Crystal, System, Method, Remark, Result
isolated slab with 6 metal-atom layers built from bulk P21/c HfO₂ in the (-111) orientation, "clean film with 1 Mg on the Hf sublattice and 1 O vacancy per cell (A = 44 Å²), Mg in the center layers", r²SCAN+rVV10, not checked against measurements, solution energy (taking up rock-salt MgO and giving off monoclinic HfO2) 2.2 eV per Mg; vacuum-level step change abs(ΔE_vac(doped) − ΔE_vac(undoped)) 0.20 eV
"free-standing α-Al₂O₃(10-10) slab (corundum, R-3c) with 8 cation layers", "indexed on a 4.8 × 4.8 × 13.0 Å cell, 2×1 cell, bare, doped with 2 Mg for Al and 1 O vacancy per 123 Å² cell, dopants in the middle layers", r²SCAN on r²SCAN+rVV10 geometries, not checked against measurements, solution energy (taking up rock-salt MgO and giving off corundum) 0.608 eV per Mg; vacuum-level step change abs(ΔE_vac(doped) − ΔE_vac(undoped)) 0.08 eV